Simulation summary

Ge₃O₄ (Pbam) / WC / theoretical smallest direct gap 1.671 eV
ordered Lu₂Si₁.₅Ge₀.₅O₇ (R3̄m) / mBJ / theoretical smallest direct gap 6.241 eV
Cr₂InLuO₈ (P3̄m1) / DSH / theoretical smallest direct gap 2.955 eV
PbRuO3 (P21/m), at 2 GPa / r2SCANh / theoretical smallest direct gap 1.162 eV